Compound & Functional & Remark & σ_sites of the occupied KS defect level, charge 0 [eV] \\
\hline
an O vacancy in amorphous Al-Sn-Zn oxide (Al:Sn:Zn = 1:2:4) & HSE06 & a learned potential made the glass; probably too shallow; leaves out levels buried in the valence band & 0.26 \\